First-principles data

monoclinic AgCu9 (C2/m, no. 12) by r²SCAN => compression modulus 153 GPa
cubic PdSbSe (P213, no. 198) by r2SCAN+rVV10 => compression modulus 97 GPa